Simulation summary

Compound; Symmetry; Case; Functional; Remark; Result
monoclinic ZrO2, space group P21/c, with In on 3.12% and Nb on 3.12% of cation sites; -; zero stress, one Zr30InNbO64 special quasirandom structure (SQS); hybrid DFT (HSE06); not checked against measurements; ⟨ε∞⟩ 4.54
wurtzite Zn0.67Mg0.33O in which Na replaces 4.17% of the cations and 2.08% of the O sites are left vacant for charge compensation; -; zero stress, one Zn30Mg16Na2O47 special quasirandom structure (SQS); hybrid DFT (HSE06); the same calculation in r2SCAN+rVV10 missed its lab check; "high-frequency dielectric constant perpendicular to the c axis 3.27; high-frequency dielectric constant parallel to the c axis 3.33"
Al(CH3CH(CH2)CH3)I fragment adsorbed on the (111) surface of Al3Sc terminated by both aluminum and scandium; -; -; rev-vdW-DF2; -; "total net Bader charge summed over the adsorbate atoms -0.42 e; work-function difference between the surface with and without the adsorbate, one adsorbate per 1.16 nm² -0.13 eV; highest-frequency harmonic mode of the adsorbate 3003 cm^-1"
near-interface Ga dangling bond backed by three N, Al2SiO5 on GaN(0001); -; 0.9 Å into the GaN from interface 1, the Ga face, (0001), of GaN against Al2SiO5, total charge 0, reaction: Ga• + HF → Ga-F + H; r2SCAN+rVV10; "one path at one site in one model; not checked against measurements"; back-reaction barrier, Eb,rev 0.68 eV
SiMe3Cl adsorbed on bare monoclinic ZrO2(-111); -; intact molecule, surface coverage 0.75 nm^-2; HSE06-D3//r2SCAN+rVV10; "not checked against measurements; at best metastable, as a reacted form is lower in r2SCAN+rVV10"; adsorption energy E_ads (negative = exothermic) -1.00 eV
bare tungsten(110); -; "reaction [CH3O3S]* + Hf(NMe2)4 → NMe2* + [CH3O3S]Hf(NMe2)3* (Hf(NMe2)4 = tetrakis(dimethylamido)hafnium) at a full inhibitor layer of methanesulfonic acid (bound by MeSO3H → CH3SO3* + ½ H2; 6.1 per nm²), less one molecule per cell,, in-plane cell area 1.48 nm²"; optB88-vdW//r2SCAN+rVV10; "not checked against measurements; a lower path may exist; an unconfirmed saddle; its electronic state is in doubt"; surface reaction barrier starting from the adsorbed state 2.38 eV
alpha-Al2O3; R-3c; Zn(Al)-C(Al), charge 0, atom: C with 3 O at 1.28 to 1.32 Å, part of the defect; PBEsol ΔSCF on r2SCAN geometries; "such values missed their lab check; less sure, as charge may have moved towards the hole"; C 1s core-level shift with respect to C_Al in the +1 charge state -0.49 eV
Σ33 (714)[11-2] symmetric tilt grain boundary in fcc Cu; -; -; r2SCAN + Landauer transport; this method missed its lab check; "specific resistance 0.128 fΩ m²; 1 − T̄ (T̄ = mean electron transmission probability) 12.9 %; Landauer conductance per unit area 1.007 ×10¹⁵ S/m²"
Lu3Ni8Al; P6_3/mmc; r2SCAN-relaxed structure; PBEsol + Boltzmann transport with a constant relaxation time; the same calculation in r2SCAN missed its lab check on Hall coefficients for a constant mean free path; "ordinary Hall coefficient for B ∥ a and ωcτ ≪ 1 at 295 K (RH < 0 for electrons) -3.65 ×10⁻¹⁰ m³/C; normal Hall coefficient at 295 K in a weak magnetic field parallel to c (negative for n-type conduction) 12.4 ×10⁻¹⁰ m³/C; ordinary ⟨RH⟩ (295 K, B → 0, orientation average) 1.69 ×10⁻¹⁰ m³/C"
formation of the CBr3⁺/F⁻ ion pair in electron collisions with free CFBr3 molecules; -; -; B2GP-PLYP-D3(BJ)//ωB97X-D3(BJ); not checked against measurements; thermodynamic energy threshold E_thr at 0 K 8.71 eV
non-crystalline HfO2 with 6.7 surface OH groups per square nanometer; -; TiCl4 adsorbed, in-plane cell area 1.19 nm²; transition-state theory on ωB97M-V//r2SCAN+rVV10; "not checked against measurements; includes a surface proton's move; one patch of a glass that a learned potential made; the adsorbed molecule has a nearly broken bond"; "molecular desorption activation energy from the local Arrhenius slope at 250 °C 2.21 eV; log10 of the rate coefficient for molecular desorption in s⁻¹ at 150 °C -8.0; log10 of the rate coefficient for molecular desorption in s⁻¹ at 250 °C -2.9; log10 of the rate coefficient for molecular desorption in s⁻¹ at 350 °C 0.5; log10 of the rate coefficient for molecular desorption in s⁻¹ at 450 °C 2.9"
gas-phase dissociative ionization e⁻ + Ni(CNMe) → Ni⁺ + CNMe + 2 e⁻; -; CNMe: methyl isocyanide; PBE0-D3(BJ)//ωB97X-D3(BJ); not checked against measurements; thermodynamic energy threshold E_thr at 0 K 9.15 eV